DFT results

Q: What does HSE06 give for hafnium zirconium nitride (HfZr2N4) (Pnma)?
A: The theoretical band gap Eg is 1.98 eV.

Task: estimate the r2SCAN result for titanium tungsten molybdenum boride (Ti3W2MoB4) (Amm2).
Answer: atomic volume 11.3 A^3/atom

Task: estimate the r2SCAN result for TaFe4Ir intermetallic (F-43m).
Answer: atomic volume 12.9 A^3/atom

Q: What does r2SCAN+rVV10 give for monoclinic copper germanium sulfide (Cc)?
A: The max. AOFM for longitudinal acoustic waves is 525.15 10⁻¹⁵ s³/kg, the largest Brillouin scattering figure of merit n⁷p²/ρv is 8515.8 10⁻⁹ m² s/kg, the pressure derivative of the average refractive index (dn/dP) is -34.27 10⁻³ per GPa and the highest photoelastic stress coefficient is 77.4 per TPa.

Q: What does r2SCAN give for scandium molybdenum nitride (Sc5MoN6) (C2/m)?
A: The G-modulus is 172 GPa and the Young's modulus (Y) is 409 GPa.

Task: estimate the r2SCAN result for bismuth iridium oxide (Bi6IrO12) (R-3).
Answer: formation enthalpy -1.18 eV/atom

Q: What does r2SCAN+rVV10 give for magnesium mercury sulfide (Mg2HgS3) (Cmc2_1)?
A: The atomic volume is 23.5 A^3/atom.

Q: What does r2SCAN+rVV10 give for IrSbS (Pca2_1)?
A: The total magnetic moment per atom is 0.00 μB per atom.

Q: What does r2SCAN give for LaPd4Te2 (P42/mnm)?
A: The plasma energy ħω_p (r2SCAN) is 2.48 eV, the r2SCAN square-wire resistivity ρ (w = 8 nm, T = 300 K) is 53.6 micro-ohm cm, the r2SCAN electron-phonon resistivity at 77 K in the Ziman approximation is 20.04 micro-ohm cm, the τ_Drude(300 K) is 8.37 fs, the phonon-limited temperature coefficient of resistivity α (r2SCAN, 300 K) is 0.344 % per K and the resistivity anisotropy ρ_max/ρ_min (r2SCAN) is 4.67.

Q: What does r2SCAN give for Li3TaO4 (P2/c)?
A: The G-modulus is 64 GPa and the Young's modulus (Y) is 158 GPa.

Q: What does r2SCAN's bands fitted to HSE06's (with spin-orbit coupling) give for cadmium zinc selenide (Cd2ZnSe3) (Cc)?
A: The energy gap Eg of the band structure used, at the HSE06+SOC level is 1.62 eV.

Q: What does HSE06 give for cesium copper gold sulfide (CsCuAu2S2) (C2/m)?
A: The atomic volume is 31.5 A^3/atom.